Computed values

single interstitial Ti atom in a-LaAlO$_3$, charge state +2, averaged over the lowest-energy site in each cell by DFT-r2SCAN (remark: this method missed its lab check; a learned potential made the glass) -> distance between Ti and the closest atom 1.92 angstrom